{"formula": "an In vacancy near the interface of Al2O3 on As-terminated In0.5Ga0.5As(001)", "case": "8.4 Å into the In0.5Ga0.5As from interface 2, the lower As-terminated (001) face of In0.5Ga0.5As against Al2O3, at a site bonded to 4 As", "xc": "HSE", "remark": "one site in one model; the defect moves or rebonds away from this site; this method missed its lab check", "isotropic In-115 hyperfine coupling of the atom with the most spin (charge state +2) [MHz]": 2013.3}
{"formula": "interstitial indium near the interface between amorphous Al2O3 and the underlying amorphous InGa3Zn2O8", "case": "1.7 Å into the amorphous InGa3Zn2O8 from interface 1, bonded to 5 O at charge +3, bonded to 3 O + 1 Zn at charge +1", "xc": "HSE", "remark": "one site in one model; this method missed its lab check", "isotropic In-115 hyperfine coupling of the atom with the most spin (charge state +2) [MHz]": 7314.0}